| Compound | Symmetry | Theory | Cohesive energy [eV atom⁻¹] |
|---|---|---|---|
| InAlPSb | P3m1 | AFQMC | 3.467 |
| Al3PAs2 | Imm2, no. 44 | AFQMC | 4.045 |